Simulation summary

Task: estimate the mBEEF result for the (010) BaCa2Au2 surface (Cmc21) (14.6 Å film).
Answer: calculated bandgap energy 0.00 eV

Q: What does HISS+SOC give for Sr2OTe (Cmcm)?
A: The calculated bandgap energy is 2.54 eV.

Q: What does HSE06@PBE give for a (001) film of KHgSe (about 7 Å thick (on the ordered crystal's own axes))?
A: The calculated bandgap energy is 1.51 eV.

Q: What does hybrid DFT (HSE06) give for the (110) surface of RbK2H2F (I4/mmm) (11.2 Å film)?
A: The calculated bandgap energy is 3.70 eV.